Calculated properties

Calculations on CO(ads) on (Al,Co)-terminated CoAl(110) with AlCl(ads) already present at 5.5 nm⁻² (supercell area of 0.91 nm²) with rev-vdW-DF2 (remark: this method missed its lab check on clean surfaces) yield an E<sub>ad</sub> (negative = bound) of -2.26 eV and a change in E<sub>ads</sub> with respect to the pristine surface (positive = less strongly bound) of 0.04 eV.
With r2SCAN+rVV10, we obtain for MoOCl<sub>4</sub> on Si(111) terminated by one H atom per surface Si atom (0.87 intact molecules per nm²) (remark: not checked against measurements; the gap nearly closes, so it's sensitive to the cell and method) an energy of adsorption, negative when adsorption is favorable of -0.61 eV.
With r2SCAN+rVV10, we obtain for Cl<sub>2</sub> adsorbed on amorphous Al<sub>2</sub>O<sub>3</sub> (F: 7.2 nm⁻²) (0.90 intact molecules per nm²) (remark: not checked against measurements; one small patch, and a learned potential made the glass; the surface is metastable, as it has a lower form) an energy of adsorption, negative when adsorption is favorable of -0.55 eV.
Calculations on SiH<sub>3</sub>N(CH<sub>3</sub>)<sub>2</sub>(ads) on (Co,Si)-terminated CoSi(100) with CH<sub>2</sub>CHCH<sub>2</sub>(ads) already present at 3.4 nm⁻² (supercell area of 1.17 nm²) with r2SCAN+rVV10//rev-vdW-DF2 (remark: the same calculation in rev-vdW-DF2 missed its lab check on clean surfaces; an adsorbed state may be short-lived; it may split as it lands; the slab's lower magnetic state isn't used) yield an E<sub>ad</sub> (negative = bound) of -1.12 eV and a change in E<sub>ads</sub> with respect to the pristine surface (positive = less strongly bound) of 1.23 eV.
With RPBE//rev-vdW-DF2, we obtain for AlI<sub>3</sub> adsorbed on the Cl-precovered (5.9 nm⁻²), Al/Rh-terminated RhAl(110) surface (supercell area of 1.01 nm²) (remark: the same calculation in rev-vdW-DF2 missed its lab check on clean surfaces; an adsorbate has partly split; a ligand has nearly left the adsorbed molecule) an E<sub>ad</sub> (negative = bound) of -0.03 eV.
With RPBE//rev-vdW-DF2, we obtain for H2O2 adsorbed on Rh(111) precovered with 1.9 (Cp) per nm² (1.57 nm² cell) (remark: the same calculation in rev-vdW-DF2 missed its lab check on clean surfaces) an E<sub>ad</sub> (negative = bound) of -0.04 eV.
Calculations on Ti(CH3)2Cp2 adsorbed on Si-terminated C54-TiSi2(111) precovered with 5.5 I per nm² (1.82 nm² cell) with r2SCAN+rVV10//rev-vdW-DF2 (remark: the same calculation in rev-vdW-DF2 missed its lab check on clean surfaces; the surface itself rearranges) yield an E<sub>ad</sub> (negative = bound) of -0.63 eV and a change in E<sub>ads</sub> with respect to the pristine surface (positive = less strongly bound) of 0.07 eV.
Calculations on CH3 adsorbed on Si-terminated IrSi(011) (axes b < a < c) precovered with 12.7 Si per nm² (1.57 nm² cell) with rev-vdW-DF2 (remark: this method missed its lab check on clean surfaces) yield an E<sub>ad</sub> (negative = bound) of -2.80 eV and a change in E<sub>ads</sub> with respect to the pristine surface (positive = less strongly bound) of -0.09 eV.
With RPBE//rev-vdW-DF2, we obtain for SiH<sub>3</sub>Cl on the Si-terminated (112) surface of tetragonal MoSi<sub>2</sub> bearing 4.0 PF<sub>3</sub> species per nm² (supercell area of 1.24 nm²) (remark: the same calculation in rev-vdW-DF2 missed its lab check on clean surfaces; an adsorbed state may be short-lived; the layer has a lower arrangement that the search missed; the search may have missed a lower arrangement of the layer) an E<sub>ad</sub> (negative = bound) of 0.27 eV and a change in E<sub>ads</sub> with respect to the pristine surface (positive = less strongly bound) of 0.13 eV.
With r2SCAN+rVV10//rev-vdW-DF2, we obtain for the CH<sub>3</sub> adsorbate on the Al termination of Al<sub>3</sub>Ta(110) with an existing CH<sub>3</sub>O adlayer (8.6 CH<sub>3</sub>O nm⁻²) (supercell area of 1.4 nm²) (remark: the same calculation in rev-vdW-DF2 missed its lab check on clean surfaces; the surface itself rearranges; the layer rearranges into a higher form than its reference, and a lower one may exist; the layer has a lower arrangement that the search missed) an E<sub>ad</sub> (negative = bound) of -1.41 eV and a change in E<sub>ads</sub> with respect to the pristine surface (positive = less strongly bound) of 0.53 eV.
With rev-vdW-DF2//r2SCAN+rVV10, we obtain for MeOH adsorbed on zinc-blende ZnS(110), with one H2S for each top Zn, a third of them split into SH and H (0.82 intact molecules per nm²) (remark: not checked against measurements; the surface is metastable, as it has a lower form) an energy of adsorption, negative when adsorption is favorable of -0.58 eV.
With RPBE-D3//r2SCAN+rVV10, we obtain for atomic N adsorbed on AlN(10-10), with one OH on each top Al and one H on each top N (areal density of adsorbates: 1.08 nm⁻²) (remark: not checked against measurements; the surface is metastable, as it has a lower form; a bond of the surface opens) an energy of adsorption, negative when adsorption is favorable of -1.88 eV and an E(adsorbate/surface) − E(surface) − ½E(N<sub>2</sub>) of 3.17 eV.
Calculations on CO<sub>2</sub> adsorbed on amorphous HfO<sub>2</sub> (F: 6.7 nm⁻²) (0.84 intact molecules per nm²) with r2SCAN+rVV10 (remark: not checked against measurements; one small patch, and a learned potential made the glass; the surface is metastable, as it has a lower form; a bond of the surface opens) yield an energy of adsorption, negative when adsorption is favorable of -0.62 eV.
With RPBE//rev-vdW-DF2, we obtain for CH3Br adsorbed on Si-terminated ZrSi2(021) (axes c < a < b) (remark: the same calculation in rev-vdW-DF2 missed its lab check) an E<sub>ad</sub> (negative = bound) of 0.00 eV and an E<sub>form</sub> (ref. CH<sub>4</sub>(g), HBr(g), H<sub>2</sub>(g)) of 0.84 eV.
Calculations on SiH3(NMe2) adsorbed on α-cristobalite SiO2(101) with 4.9 Cl per nm² (0.61 intact molecules per nm²) with r2SCAN+rVV10 (remark: not checked against measurements) yield an energy of adsorption, negative when adsorption is favorable of -0.36 eV.
With RPBE-D3//r2SCAN+rVV10, we obtain for SiMe3(NMe2) adsorbed on fluorinated bixbyite In2O3(111), with 10.1 F per nm² (coverage 0.56 per nm², intact) (remark: not checked against measurements; one of several forms of this termination) an energy of adsorption, negative when adsorption is favorable of -1.19 eV.
With r2SCAN+rVV10//rev-vdW-DF2, we obtain for an additional CH<sub>3</sub> on Ru(0001) already covered with 5.9 CH<sub>3</sub>/nm² (supercell area of 1.02 nm²) (remark: the same calculation in rev-vdW-DF2 missed its lab check on clean surfaces) an E<sub>ad</sub> (negative = bound) of -1.97 eV and a change in E<sub>ads</sub> with respect to the pristine surface (positive = less strongly bound) of 0.50 eV.
Calculations on Al(N(CH<sub>3</sub>)<sub>2</sub>)(C<sub>2</sub>H<sub>5</sub>)<sub>2</sub> adsorbed on the Al-terminated (110) surface of D0₂₃ ZrAl<sub>3</sub> with rev-vdW-DF2 (remark: this method missed its lab check; some starts fell apart, so it may be short-lived) yield an E<sub>ad</sub> (negative = bound) of -2.13 eV and a ΔE<sub>f</sub> [Al(s), CH<sub>4</sub>(g), NH<sub>3</sub>(g), H<sub>2</sub>(g) reference] of 2.34 eV.
Calculations on dicobalt hexacarbonyl tert-butylacetylene adsorbed on hydroxylated hexagonal La2O3(0001), with 10.0 OH per nm² (0.83 intact molecules per nm²) with r2SCAN+rVV10 (remark: not checked against measurements; one of several forms of this termination; the surface is metastable, as it has a lower form; a bond of the surface opens) yield an energy of adsorption, negative when adsorption is favorable of -1.80 eV.
Calculations on hexafluorobutadiene adsorbed on chlorinated rutile TiO2(110), with 2.6 terminal Cl and 2.6 bridging Cl per nm² (0.87 intact molecules per nm²) with ωB97M-V//r2SCAN+rVV10 (remark: not checked against measurements; depends on the slab's thickness) yield an energy of adsorption, negative when adsorption is favorable of -1.11 eV.
With RPBE//rev-vdW-DF2, we obtain for CH<sub>3</sub>CHO adsorbed on the Al/Ru-terminated RuAl(110) surface (remark: the same calculation in rev-vdW-DF2 missed its lab check) an E<sub>ad</sub> (negative = bound) of -0.54 eV and an E<sub>form</sub> (ref. CH<sub>4</sub>(g), H<sub>2</sub>O(g), H<sub>2</sub>(g)) of 2.17 eV.
With rev-vdW-DF2//r2SCAN+rVV10, we obtain for acetic acid adsorbed on GaN(0001), with three Cl for every four top Ga atoms (0.95 intact molecules per nm²) (remark: not checked against measurements; the slab has an unscreened polarization field; a bond of the surface opens) an energy of adsorption, negative when adsorption is favorable of -0.46 eV.
Calculations on InMe3 adsorbed on InP(100)-(2×2), ending in P dimers with one H each (0.72 intact molecules per nm²) with rev-vdW-DF2//r2SCAN+rVV10 (remark: not checked against measurements; at best metastable, as a reacted form is lower in r2SCAN+rVV10) yield an energy of adsorption, negative when adsorption is favorable of -0.85 eV.
With rev-vdW-DF2, we obtain for F adatom on Ir(111) precovered with 23.3 B atoms per nm² (supercell area of 1.03 nm²) (remark: this method missed its lab check on clean surfaces; the search may have missed a lower arrangement of the layer) an E<sub>ad</sub> (negative = bound) of -5.56 eV and a change in E<sub>ads</sub> with respect to the pristine surface (positive = less strongly bound) of -1.92 eV.
Calculations on CF<sub>2</sub> on Ge(110) terminated by one H atom per surface Ge atom (0.74 intact molecules per nm²) with ωB97M-V//r2SCAN+rVV10 (remark: not checked against measurements; at best metastable, as a reacted form is lower in r2SCAN+rVV10) yield an energy of adsorption, negative when adsorption is favorable of 0.43 eV.
With r2SCAN+rVV10//rev-vdW-DF2, we obtain for N<sub>2</sub>H<sub>4</sub> adsorbed on the (110) face of molybdenum with an existing adlayer of 2.3 acac/nm² (1.75 nm² cell, acac: acetylacetonate) (remark: the same calculation in rev-vdW-DF2 missed its lab check on clean surfaces; the layer has a lower arrangement that the search missed) an E<sub>ad</sub> (negative = bound) of -1.83 eV.
With optB88-vdW//rev-vdW-DF2, we obtain for ScCl<sub>3</sub>(ads) on (Al,Sc)-terminated Al<sub>3</sub>Sc(111) with CH<sub>3</sub>CH(CH<sub>2</sub>)CH<sub>3</sub>(ads) already present at 3.4 nm⁻² (supercell area of 1.16 nm²) (remark: the same calculation in rev-vdW-DF2 missed its lab check on clean surfaces; the layer rearranges into a higher form than its reference, and a lower one may exist) an E<sub>ad</sub> (negative = bound) of -1.46 eV and a change in E<sub>ads</sub> with respect to the pristine surface (positive = less strongly bound) of 1.60 eV.
Calculations on HF adsorbed on the Si-terminated Mo<sub>3</sub>Si(110) surface pre-covered by 14.8 F nm⁻² (supercell area of 1.35 nm²) with optB88-vdW//rev-vdW-DF2 (remark: the same calculation in rev-vdW-DF2 missed its lab check on clean surfaces; the surface itself rearranges; the layer rearranges into a lower form than its reference; may include a further rebuilding of the surface) yield an E<sub>ad</sub> (negative = bound) of -0.27 eV and a change in E<sub>ads</sub> with respect to the pristine surface (positive = less strongly bound) of -0.01 eV.
Calculations on adsorbed SiH<sub>3</sub>CH<sub>3</sub> on the mixed Ru/Si-terminated (110) surface of CsCl-type RuSi with a precoverage of 7.2 Cl atoms per nm² (supercell area of 0.97 nm²) with RPBE//rev-vdW-DF2 (remark: the same calculation in rev-vdW-DF2 missed its lab check on clean surfaces; the layer rearranges into a higher form than its reference, and a lower one may exist) yield an E<sub>ad</sub> (negative = bound) of 0.27 eV.
With ωB97M-V//r2SCAN+rVV10, we obtain for W(NtBu)2(NMe2)2 adsorbed on Si0.5Ge0.5(100), with OH on each dimer's Si and H on its Ge, on alternate sides of the row (0.41 intact molecules per nm²) (remark: not checked against measurements; one random arrangement of the alloy) an energy of adsorption, negative when adsorption is favorable of -1.04 eV.
With rev-vdW-DF2, we obtain for NbI5 adsorbed on Si-terminated NbSi2(10-12) precovered with 3.3 N(CH3)2 per nm² (1.53 nm² cell) (remark: this method missed its lab check on clean surfaces; the search may have missed a lower arrangement of the layer) an E<sub>ad</sub> (negative = bound) of -2.67 eV.
With RPBE-D3//r2SCAN+rVV10, we obtain for Hf(NMe2)4 adsorbed on bare diamond(100), with symmetric dimers (2×1) (0.99 intact molecules per nm²) (remark: the same calculation in r2SCAN+rVV10 missed its lab check; partly dissociated, with a bond stretched by over 18%; at best metastable, as a reacted form is lower in r2SCAN+rVV10) an energy of adsorption, negative when adsorption is favorable of -2.59 eV.